Calculated properties

* W(110) with one threefold-site O atom per two top-layer W atoms (2×1 periodicity), surface W atom (bonded to O and 10 W, and to C of the adsorbate; 1.1 Å below the adsorbate-free surface's top heavy atom; one of 2 alike) beside the adsorbed product of the step AlMe3 → AlMe2* + Me*, at a coverage of 0.88/nm²: r²SCAN+rVV10 (remark: the product may have lower forms) length of the W–O bond 2.10 Å, smallest bond length d(W–W) 2.64 Å, longest W–W bond length 3.21 Å, W–C(ads) bond length 2.26 Å